Calculated properties

MoPd8V2W (I4/mmm) was studied in r2SCAN, where its average volume per atom equals 14.7 Å³ per atom.
Within HISS, the (11-20) surface plane of wurtsalt N2ZnZr (P3m1) (9.8 Å film) (remark: doubtful: it includes the strain energy of another functional's geometry) is found to have a surface energy γ of 1.66 J/m^2.